DFT results

Task: estimate the r2SCAN result for tetragonal CrIrAl5 (P4/mmm).
Answer: Cr 3d electron count per atom (filled states) 5.2, centroid of the occupied Cr 3d PDOS (EF = 0) -2.20 eV, Ir 5d electron count per atom (filled states) 8.3, centroid of the occupied Ir 5d PDOS (EF = 0) -3.83 eV, Al 3p electron count per atom (filled states) 2.2 and centroid of the occupied Al 3p PDOS (EF = 0) -4.16 eV

Q: What does r2SCAN give for hexagonal Bi2Si3O9 (P63/m)?
A: The Bi 6s electron count per atom (filled states) is 1.7, the Bi 6s-band center vs. VBM (occupied states) is -7.76 eV, the Bi 6p electron count per atom (filled states) is 1.3, the Bi 6p-band center vs. VBM (occupied states) is -3.78 eV, the Si 3p electron count per atom (filled states) is 0.9 and the Si 3p-band center vs. VBM (occupied states) is -4.73 eV.

Q: What does r2SCAN give for tetragonal LaPdZn6 (P4/mmm)?
A: The La 5d electron count per atom (filled states) is 2.9, the centroid of the occupied La 5d PDOS (EF = 0) is -1.89 eV, the La 4f electron count per atom (filled states) is 0.2, the centroid of the occupied La 4f PDOS (EF = 0) is -1.42 eV, the Pd 4d electron count per atom (filled states) is 9.6 and the centroid of the occupied Pd 4d PDOS (EF = 0) is -3.26 eV.

Q: What does r2SCAN give for Sr2FeCuSn4 (Amm2)?
A: The Sn 5p electron count per atom (filled states) is 3.3 and the centroid of the occupied Sn 5p PDOS (EF = 0) is -2.52 eV.

Task: estimate the r2SCAN result for LaFe4Sb12 (Im-3).
Answer: Sb 5s electron count per atom (filled states) 1.7, centroid of the occupied Sb 5s PDOS (EF = 0) -9.39 eV, Sb 5p electron count per atom (filled states) 3.3 and centroid of the occupied Sb 5p PDOS (EF = 0) -3.19 eV

Q: What does r2SCAN give for Zr3Ni8Au (P3m1)?
A: The Zr 4d electron count per atom (filled states) is 3.2, the centroid of the occupied Zr 4d PDOS (EF = 0) is -2.80 eV, the Ni 3d electron count per atom (filled states) is 8.8, the centroid of the occupied Ni 3d PDOS (EF = 0) is -2.13 eV, the Au 5d electron count per atom (filled states) is 9.6 and the centroid of the occupied Au 5d PDOS (EF = 0) is -5.41 eV.

Task: estimate the r2SCAN result for HoCuIn (P-62m).
Answer: In 5p electron count per atom (filled states) 2.5 and centroid of the occupied In 5p PDOS (EF = 0) -2.54 eV

Task: estimate the r2SCAN result for triclinic Sb2(HPO3)3 (P-1).
Answer: Sb 5s electron count per atom (filled states) 1.6, Sb 5s-band center vs. VBM (occupied states) -5.84 eV, Sb 5p electron count per atom (filled states) 1.4, Sb 5p-band center vs. VBM (occupied states) -4.38 eV, H 1s electron count per atom (filled states) 1.0 and H 1s-band center vs. VBM (occupied states) -4.52 eV

Q: What does r2SCAN give for TiNbVIr (F-43m)?
A: The Ti 3d electron count per atom (filled states) is 2.9, the centroid of the occupied Ti 3d PDOS (EF = 0) is -1.95 eV, the Nb 4d electron count per atom (filled states) is 4.6, the centroid of the occupied Nb 4d PDOS (EF = 0) is -1.86 eV, the V 3d electron count per atom (filled states) is 3.8 and the centroid of the occupied V 3d PDOS (EF = 0) is -1.78 eV.

Q: What does r2SCAN+rVV10 give for C7H5Cl2NS (P21/c)?
A: The C 2p electron count per atom (filled states) is 2.7, the C 2p-band center vs. VBM (occupied states) is -5.32 eV, the H 1s electron count per atom (filled states) is 0.6, the H 1s-band center vs. VBM (occupied states) is -6.41 eV, the N 2p electron count per atom (filled states) is 3.6 and the N 2p-band center vs. VBM (occupied states) is -6.70 eV.

Task: estimate the r2SCAN result for tetragonal Ba5Pt2Ag (I4/mcm).
Answer: Ba 5p electron count per atom (filled states) 6.0, centroid of the occupied Ba 5p PDOS (EF = 0) -14.34 eV, Pt 5d electron count per atom (filled states) 9.5, centroid of the occupied Pt 5d PDOS (EF = 0) -2.95 eV, Ag 4d electron count per atom (filled states) 9.9 and centroid of the occupied Ag 4d PDOS (EF = 0) -4.69 eV

Task: estimate the r2SCAN result for BaAuIn2Ga (I4mm).
Answer: In 5p electron count per atom (filled states) 2.2, centroid of the occupied In 5p PDOS (EF = 0) -3.02 eV, Ga 4s electron count per atom (filled states) 1.3, centroid of the occupied Ga 4s PDOS (EF = 0) -6.09 eV, Ga 4p electron count per atom (filled states) 2.5 and centroid of the occupied Ga 4p PDOS (EF = 0) -2.63 eV